crystal	case	functional	remark	result
amorphous InGaZnO4	O atom (bonded to 3 In and 1 Ga at 2.02 to 2.29 Å), defect-free, quenched sample 4	r²SCAN with semicore states	such values missed their lab check; a learned potential made the glass	NQCC C_Q for ¹⁷O -1.35 MHz
amorphous Ga2O3	O atom (bonded to 3 Ga at 1.84 to 2.01 Å) (the higher in coupling of 2 such), defect-free, melt-quenched sample 3	DFT (r2SCAN)	such values missed their lab check; a learned potential made the glass	NQCC C_Q for ¹⁷O 6.08 MHz; η (EFG) 0.54